Computed values

- amorphous In-Zn oxide (In:Zn = 1:5), O atom (bonded to 2 In and 2 Zn; 2.53 Å from the defect) at an O vacancy (charge +2; the missing O was bonded to 4 Zn; nearest metals Zn at 1.9 Å, Zn at 2.2 Å, Zn at 2.5 Å, Zn at 2.5 Å and Zn at 3.3 Å): LAK on r²SCAN geometries (remark: such values missed their lab check; a learned potential made the glass; the sign means little, as η is near 1) ¹⁷O QCC (C_Q) 1.67 MHz
- amorphous indium gallium oxide with an atomic In:Ga ratio of 3:1, O atom (bonded to 2 In and 1 Ga at 1.82 to 2.08 Å), pristine, quenched model 7: LAK on r²SCAN geometries (remark: such values missed their lab check; a learned potential made the glass) ¹⁷O QCC (C_Q) 5.16 MHz
- amorphous indium gallium oxide with an atomic In:Ga ratio of 1:1, O atom (bonded to 2 In and 1 Ga; to 3 In and 1 Ga without the defect; 3.69 Å from the defect) at interstitial H (charge -1; as a hydroxyl; nearest metals Ga at 2.4 Å, Ga at 2.6 Å, Ga at 2.6 Å, In at 2.7 Å and In at 3.4 Å): LAK on r²SCAN geometries (remark: such values missed their lab check; a learned potential made the glass; metals trap two of the electrons, and in HSE06 such forms are almost never as stable as charge +1) ¹⁷O QCC (C_Q) 5.21 MHz
- amorphous gallium zinc oxide with an atomic Ga:Zn ratio of 1:5, O atom (bonded to 4 Zn; 3.86 Å from the defect) at an O vacancy holding one H (charge +1; as H on metal; the missing O was bonded to 5 Zn; nearest metals Zn at 2.1 Å, Zn at 2.1 Å, Zn at 2.4 Å, Zn at 2.4 Å and Zn at 2.8 Å): r2SCAN (remark: such values missed their lab check; a learned potential made the glass) ¹⁷O QCC (C_Q) 2.46 MHz, quadrupole asymmetry parameter η 0.58
- amorphous gallium zinc oxide with an atomic Ga:Zn ratio of 1:1, O atom (bonded to 2 Ga and 1 Zn; 2.42 Å from the defect) at interstitial H (charge -1; as a hydroxyl; nearest metals Zn at 2.5 Å, Zn at 2.6 Å, Zn at 3.0 Å, Ga at 3.0 Å and Zn at 3.2 Å): r2SCAN (remark: such values missed their lab check; a learned potential made the glass; metals trap two of the electrons) ¹⁷O QCC (C_Q) 4.61 MHz, quadrupole asymmetry parameter η 0.24
- amorphous In-Ga-Zn-O (In:Ga:Zn = 3:2:1), O atom (bonded to 2 In, 1 Ga and 1 Zn; 3.97 Å from the defect) at interstitial H (charge -1; as a hydroxyl; nearest metals In at 2.6 Å, In at 2.6 Å, Ga at 2.7 Å, In at 2.7 Å and Ga at 3.0 Å): LAK on r²SCAN geometries (remark: such values missed their lab check; a learned potential made the glass; it may ionize in a larger cell; metals trap two of the electrons, and in HSE06 such forms are almost never as stable as charge +1; the sign means little, as η is near 1) ¹⁷O QCC (C_Q) -3.19 MHz
- amorphous indium zinc oxide with an atomic In:Zn ratio of 2:1, O atom (bonded to 3 In and 1 Zn; 3.28 Å from the defect) at interstitial H (charge +1; as a hydroxyl; nearest metals Zn at 2.4 Å, In at 2.6 Å, In at 2.8 Å, In at 2.9 Å and In at 3.0 Å): r2SCAN (remark: such values missed their lab check; a learned potential made the glass; the structure isn't a minimum in HSE06) ¹⁷O QCC (C_Q) 3.31 MHz, quadrupole asymmetry parameter η 0.79
- amorphous In-Ga-Zn-O (In:Ga:Zn = 2:1:3), O atom (bonded to 1 In, 1 Ga and 2 Zn; 2.84 Å from the defect) at an O vacancy holding one H (charge -1; as H on metal; the missing O was bonded to 2 In and 2 Zn; nearest metals In at 1.4 Å, In at 2.3 Å, Zn at 2.4 Å, Zn at 3.1 Å and Zn at 3.1 Å): LAK on r²SCAN geometries (remark: such values missed their lab check; a learned potential made the glass; it may ionize in a larger cell; metals trap two of the electrons, and in HSE06 such forms are almost never as stable as charge +1; the sign means little, as η is near 1) ¹⁷O QCC (C_Q) -2.31 MHz